Calculated properties

Compound, Space group, Case, Functional, Remark, Result
OH-terminated α-cristobalite SiO2(101) with 4.9 OH nm⁻² as single silanols, -, "reaction O-H* + GeCl4 + NH3 → O-GeCl3* + NH3·HCl (first ligand exchange), cell area 1.63 nm²", r²SCAN+rVV10, -, ΔE_ZPE for the forward barrier from the adsorbed state -0.03 eV; ZPE correction to the TS energy (relative to separated reactants) 0.07 eV; zero-point correction to the co-adsorption energy of both molecules before reaction 0.10 eV
α-Al2O3, -, "F–Ge defect pair (F_O–Ge_Al), lowest-energy configuration for each charge state", r2SCAN, the pair may not be bound; its two charges lie on unlike sites or axes; not checked against measurements, "(2+/0) thermodynamic transition level above the valence band edge 3.80 eV; pressure coefficient of the (+2/0) charge transition level with respect to the valence band edge 21 meV/GPa; pressure coefficient of the (+2/0) transition level relative to the conduction band, as depth below the CBM 28 meV/GPa"
bare Ge(100) p(2×2) surface with tilted dimers, -, "C atom (bonded to H and 2 C) of intact adsorbed hexafluoroacetylacetone (enol), at a coverage of 0.78/nm²", r²SCAN ΔSCF on r²SCAN+rVV10 geometries, "its lab check passed, but had no case like this", BE(C 1s) relative to E_vac of the surface prior to adsorption (single-line experimental calibration) 289.31 eV
InGaZnO4 with an amorphous structure, -, "reaction Ga-O + CH3OH → Ga-OCH3 + H-O of one molecule with one Ga-O bond, one bond selected for low product energy, r = 1.84 Å, CN(attacked Ga) = 4 O, CN(leaving O) = 2 Ga + 1 Zn, angles to the bond at the leaving atom 111° and 123°", r²SCAN+rVV10, this method missed its lab check on reaction energies; a learned potential made the glass; other bonds change too; the search is unsure in glasses with a metal, free energy change of the reaction at 25 °C with every gaseous species at 1 bar 0.59 eV; free energy change of the reaction at 400 °C with every gaseous species at 1 bar 1.35 eV; free energy change of the reaction at 900 °C with every gaseous species at 1 bar 2.32 eV
the reaction TiI4* → TiI3* + I* on Al-terminated γ-TiAl(110) precovered with 3.7 CH3CH(CH2)CH3 per nm², -, 1.37 nm² cell, harmonic transition-state theory on RPBE//rev-vdW-DF2, "the surface itself rearranges; the layer rearranges into a higher form than its reference, and a lower one may exist; may include a further rebuilding of the surface; may be too fast, as any rise to the separated fragments isn't counted; DFT didn't follow the whole path", "log10 of the reactive sticking coefficient at 300 °C, neglecting site blocking by the layer -39.0"
chlorinated m-HfO2(-111) with 9.2 Cl/nm², -, "reaction Hf(CH3COO)4* → Hf vacancy + Hf(CH3COO)4(g) at a top Hf atom (originally bonded to 4 O and 3 Cl), 1.31 nm² supercell", r²SCAN+rVV10, not checked against measurements; includes the strain of a crowded layer; may include a rearrangement of the surface, desorption energy of the etching product 3.81 eV
wurtzite AlN, P63mc, "Hf on Al's site next to interstitial N, charge 0, Cs symmetry, local vibrational mode: the only one", r2SCAN, -, ω_harm 1117 1/cm; harmonic vibrational frequency with the defect's ¹⁴N replaced by ¹⁵N 1100 1/cm; harmonic vibrational wavenumber after ¹⁴N → ¹⁵N isotopic substitution of one N atom 1.49 Å from the defect's N 1101 1/cm
hydroxylated (111) surface of bixbyite Y2O3 with a bridging OH density of 3.1 nm⁻², -, "band of the bend of OH bonded to three Y (the lower in wavenumber of 2 such; one mode per cell) at the reacting site after the step O-H* + MoO2Cl2 → O-MoO2Cl* + HCl, 1.9 nm² surface cell", r²SCAN+rVV10, such values missed their lab check in r2SCAN+rVV10; the product may have lower forms, harmonic vibrational wavenumber ν̃ 489 1/cm; harmonic frequency ω of the deuterated analog (D for H) 392 1/cm
rhombohedral perovskite LaAlO3, -, "N–H defect pair (N_O–H_i), lowest-energy configuration for each charge state", DD-r²SCAN, "rough, as the host's stress is far from linear; the pair may not be bound; not checked against measurements", "defect relaxation volume in charge state -2 at E_F = E_VBM 9.8 Å3; ΔV_rel (q = -2, E_F = E_C) 12.5 Å3; ∂E^f/∂ε_biax, (001) plane, tensile ε > 0, q = -2, E_F = VBM -118 meV/%; strain derivative of the defect formation energy for uniaxial stress along [100] (tensile strain positive), charge state -2, E_F at the VBM, minimum over defect orientations -118 meV/%; max ∂E_form/∂ε for [100] uniaxial stress, tension positive, maximum taken over orientations, charge state q = -2, ε_F = VBM 30 meV/%"
the reaction 1/2 [Cu(iPr-amd)]2(g) + 7/6 AlCl3(g) → Cu(s) + 7/6 AlCl(g) + CH3CH(CH3)NCHCH3(g) + 2/3 CH2CCH2(g) + HCN(g) + 7/3 HCl(g), -, "iPr-amd: N,N'-diisopropylacetamidinate", r²SCAN+rVV10//rev-vdW-DF2, "this method missed its lab check, putting depositions too far uphill", ΔE_elec of reaction 8.29 eV; Gibbs free energy change at 200 °C for gaseous reactants and products each at 1 bar 4.35 eV; Gibbs free energy change at 300 °C for gaseous reactants and products each at 1 bar 3.64 eV; Gibbs free energy change at 400 °C for gaseous reactants and products each at 1 bar 2.92 eV
tetragonal (P42/nmc) ZrO2 with Ho on 18.8% of the cation sites and compensating vacancies on 4.69% of the O sites, -, "stress-free, one quasi-random Zr26Ho6O61 cell", HSE06, "not checked against measurements; the tetragonal cell is distorted, and is tetragonal only on average; nearer to cubic than to tetragonal", ⟨ε_∞⟩ 4.53
HF on the mixed aluminum/ruthenium-terminated RuAl (110) surface, -, -, rev-vdW-DF2, this method missed its lab check on binding energies, "harmonic-oscillator adsorption free energy at 10 Pa, 200 °C 0.66 eV; harmonic-oscillator adsorption free energy at 10 Pa, 300 °C 0.85 eV; harmonic-oscillator adsorption free energy at 10 Pa, 400 °C 1.04 eV"
pristine Pt(111), -, "surface Pt atom (bonded to 9 Pt, and to Ti of the adsorbate; 0.2 Å above the adsorbate-free surface's top heavy atom) beside the adsorbed product of the step Ti(NMe2)4 → Ti(NMe2)3* + NMe2*, at a coverage of 0.94/nm²", r²SCAN on r²SCAN+rVV10 geometries, the program warned about the relaxation's electronic state; the product may have lower forms, "Bader charge on Pt in the ground state -0.33 e; Bader charge on Pt in the core-hole state, including the charge of the hole -0.23 e"
fluorinated m-ZrO2(-111) with 18.0 F/nm², -, "ligand transfer F* + AlCl(CH3)2 → CH3* + AlFCl(CH3), which hands CH3 to a top Zr atom (originally bonded to 5 F and 3 O; already with 2 CH3 in place of as many F), 1.33 nm² supercell", r²SCAN+rVV10, "a surface atom is also pulled from its site; the starting surface has a lower form; the surface is metastable, as it has a lower form", ZPE(separated products) − ZPE(separated reactants) -0.03 eV
Ni2Al3, P-3m1, "dissolved Hf, rich limits set by the pure elements or spontaneous vacancies, ignoring other compounds", optB86b-vdW on r²SCAN geometries, the same calculation in r2SCAN missed its lab check; may not be converged with the cell's size; this route is in doubt, "activation energy for Ni-vacancy-mediated diffusion at equilibrium under Ni-rich conditions, referenced to the most stable site 6.46 eV; equilibrium activation energy for diffusion by the Ni vacancy mechanism, relative to its most stable site (Al-rich limit) 2.35 eV"
C1 Si1, No. 186, "wurtzite phase, under pure shear stress on the (10-10) plane in the [-12-10] direction", r2SCAN, -, normal strain ε_n across the shear plane at γ = 1.4% 0.0 %; normal strain ε_n across the shear plane at γ = 3.5% 0.1 %; normal strain ε_n across the shear plane at γ = 7% 0.4 %; normal strain ε_n across the shear plane at γ = 10.5% 0.8 %; normal strain ε_n across the shear plane at γ = 14% 1.4 %; normal strain ε_n across the shear plane at γ = 17.5% 2.1 %